evGW0@r²SCAN run on AgHS (Aem2) finished: computed electronic band gap = 3.30 eV
mBJ run on PbSr2Ba2GeS8 (Pm) (remark: doubtful) finished: harmonic mean of the directional hole effective masses = 0.676 m_0
mBEEF run on HfCoAl2 (Cmcm), (001) surface, 6.6 Å film (remark: doubtful: it includes the strain energy of another functional's geometry) finished: surface energy = 2.25 J m⁻²
HSE06 hybrid DFT run on SrCaAg2 (Pmma), neutral Sr vacancy, 32-atom cell, from the pure elements (remark: doubtful: it includes the strain energy of another functional's geometry) finished: defect formation enthalpy ΔHf = 1.81 eV
PBEsol+D3 run on Al4Ga4Te3Se5 (P3m1), substitutional Sb on the Se site (site 2 of 5), 1 in 20 (remark: doubtful: it includes the strain energy of another functional's geometry) finished: energy of substitution = 2.11 eV
r2SCAN meta-GGA run on Co2RuLa(11-20) (R3m), 6.2 Å film finished: computed electronic band gap = 0.00 eV
r²SCAN+SOC run on ScY2N3 (Immm) finished: harmonic mean of the directional hole effective masses = 0.396 m_0
r²SCAN+rVV10 run on Sc2Fe2CSn2 (C2/m) finished: net magnetic moment μ = 0.76 Bohr magnetons per atom
HSE06 hybrid DFT run on Li2PbF6 (lithium hexafluoroplumbate) (R3), neutral F vacancy (site 1 of 2), 36-atom cell finished: average displacement of first-nearest-neighbor atoms away from the defect site = 0.217 Å, largest displacement magnitude among host-lattice atoms = 0.490 Å
r2SCAN meta-GGA run on AlBN2(010) (Pc), 5.6 Å film finished: surface energy = 2.42 J m⁻²
HSE06 hybrid DFT run on NiPtMo6 (P4/mmm), substitutional vanadium on the Mo site (next to 8 Mo and 4 Ni), 1 in 24 finished: average DOS within approximately ±0.4 eV of the Fermi level = 0.714 states/eV per atom
r²SCAN+rVV10 run on NiPd2CoFe4 (P4/mmm), neutral Ni vacancy, 32-atom cell, from the pure elements (remark: doubtful: it includes the strain energy of another functional's geometry) finished: defect formation enthalpy ΔHf = 1.94 eV
GGA-PBEsol run on CdGaAsS (R3m), (11-20) surface, 8.1 Å film finished: EA = 3.94 eV
mBEEF run on Rh4SrSi3 (P4/mmm), neutral antisite Si on the Rh sublattice, 32-atom cell finished: average DOS within approximately ±0.4 eV of the Fermi level = 0.352 states/eV per atom
GGA-PBEsol run on WPd2 (I4/mmm), Mo substituting for W, 20% Mo finished: average DOS within approximately ±0.4 eV of the Fermi level = 0.709 states/eV per atom
rVV10 run on MoWS3Se (P2/m), 2D sheet, 1 layer (remark: doubtful) finished: EA = 4.02 eV